Simulation summary

the gas-phase dissociative ionization e⁻ + GeCl2(NMe2) → GeCl2⁺ + NMe2 + 2 e⁻ by CCSD(T)//ωB97X-D3(BJ) (remark: not checked against measurements) → 0 K thermochemical limit for the reaction 11.45 eV
H₃O⁺-mediated W–O bond hydrolysis in WO₂(OH)–OWO₂OH (WO₃ cluster model) in aqueous solution, reactants plus 2 explicit H2O, etchant conc. 1 M, hydrolysis route by r2SCAN-D4/SMD//B3LYP-D4 (remark: this method missed its lab check; in ωB97M-V/SMD it lies below a neighboring minimum, so is no barrier from that side; includes the metal's uptake of water; the metal may hold too few waters; forms with a further bridge, which can be much lower, were left out) → free energy change from the separate reactants to the W-O bond-breaking transition state at 25 °C 21.3 kJ mol⁻¹